First-principles data

HSE06 on r²SCAN+rVV10 geometries run on wurtzite-structure AlN with 6.25% cation-site occupancy by zirconium and 2.08% charge-compensating metal-site vacancies, (0001) film at +2% biaxial strain, one quasi-random Al44Zr3N48 cell, lowest unconstrained path found for polarization reversal in 48 formula units (remark: not checked against measurements) finished: switching barrier Eb = 63.6 meV per formula unit
r²SCAN+rVV10 run on calcium- and tin-codoped wurtzite GaN, with 25% and 25% of cation sites occupied, respectively, stress-free, one quasi-random Ga24Ca12Sn12N48 cell, uniform polarization reversal through the layered hexagonal structure (remark: not checked against measurements) finished: switching barrier Eb = 230.8 meV per formula unit, ΔE(reversed − initial), same dopant site occupancy = 1.1 meV per formula unit, ½ΔP on switching, c-axis component = 109.3 μC cm⁻²
DFT (r2SCAN) run on polar orthorhombic (Pca21) ZrO2 with Ga on 6.25% of the cation sites and compensating vacancies on 1.56% of the O sites, (111) film at +1% biaxial strain, one quasi-random Zr30Ga2O63 cell, lowest unconstrained path found for polarization reversal in 32 formula units (remark: not checked against measurements) finished: switching barrier Eb = 22.9 meV per formula unit
HSE06 on r²SCAN+rVV10 geometries run on magnesium- and tin-codoped wurtzite AlN, with 16.7% and 16.7% of cation sites occupied, respectively, stress-free, one quasi-random Al32Mg8Sn8N48 cell, uniform polarization reversal through the layered hexagonal structure (remark: not checked against measurements) finished: switching barrier Eb = 224.2 meV per formula unit
DFT-PBEsol run on Pca2₁ HfO2 with Ca on 6.25% and Nb on 12.5% of the cation sites, stress-free, one quasi-random Hf26Nb4Ca2O64 cell, lowest unconstrained path found for polarization reversal in 32 formula units (remark: not checked against measurements) finished: switching barrier Eb = 42.5 meV per formula unit
r²SCAN+rVV10 run on polar orthorhombic (Pca21) Hf0.5Zr0.5O2, (011) film at 0% biaxial strain, one quasi-random Hf16Zr16O64 cell, uniform polarization reversal with the polar and spacer layers swapping roles (remark: not checked against measurements) finished: switching barrier Eb = 63.6 meV per formula unit, ½ΔP on switching, c-axis component = 53.7 μC cm⁻², OOP spontaneous polarization = 37.9 μC cm⁻²
DFT (r2SCAN) run on ZrO2, polar orthorhombic Pca21 structure, O sublattice 1.56% vacant with no charge compensation, (001) film at 0% biaxial strain, Zr32O63 cell, uniform polarization reversal with oxygen crossing the cation planes, through Pbcm (remark: not checked against measurements) finished: switching barrier Eb = 136.5 meV per formula unit, ΔE(reversed − initial), same dopant site occupancy = 0.0 meV per formula unit, ½ΔP on switching, c-axis component = 67.1 μC cm⁻²
HSE06 on r²SCAN+rVV10 geometries run on polar Pca2₁ HfO2 containing La on 6.25% of cation sites together with compensating O-site vacancies on 1.56% of O sites, (001) film at +2% biaxial strain, one quasi-random Hf30La2O63 cell, uniform polarization reversal through the tetragonal structure (remark: not checked against measurements; the tetragonal structure is no minimum here, so the path may pass by others) finished: switching barrier Eb = 50.3 meV per formula unit
DFT-PBEsol run on lithium- and hafnium-codoped wurtzite GaN, with 12.5% and 25% of cation sites occupied, respectively, stress-free, one quasi-random Ga30Hf12Li6N48 cell, lowest unconstrained path found for polarization reversal in 48 formula units (remark: not checked against measurements) finished: switching barrier Eb = 64.0 meV per formula unit
r²SCAN+rVV10 run on wurtzite AlN in which Si replaces 8.33% of the cations and C replaces 8.33% of the anions, stress-free, one quasi-random Al44Si4C4N44 cell, lowest unconstrained path found for polarization reversal in 48 formula units (remark: not checked against measurements) finished: switching barrier Eb = 97.1 meV per formula unit
DFT-PBEsol run on zinc- and hafnium-codoped wurtzite GaN, with 16.7% and 16.7% of cation sites occupied, respectively, (0001) film at 0% biaxial strain, one quasi-random Ga32Zn8Hf8N48 cell, lowest unconstrained path found for polarization reversal in 48 formula units (remark: not checked against measurements) finished: switching barrier Eb = 90.6 meV per formula unit
DFT (LDA) run on polar orthorhombic (Pca21) Hf0.5Zr0.5O2 with Ba on 6.25% of the cation sites and compensating vacancies on 3.12% of the O sites, (001) film at 0% biaxial strain, one quasi-random Hf15Zr15Ba2O62 cell, lowest unconstrained path found for polarization reversal in 32 formula units (remark: not checked against measurements) finished: switching barrier Eb = 23.5 meV per formula unit